Pd8AuSn2 (space group P-1), Al substituting for Sn, 1 in 6 | MACE-MPA-0 (machine-learned potential) | substitution energy: -0.7 eV
MgSi2O5 (space group Cmcm), (001)-oriented surface, 9.6 Å slab | rigid-ion Morse (force field) | surface energy: 1.1 J/m²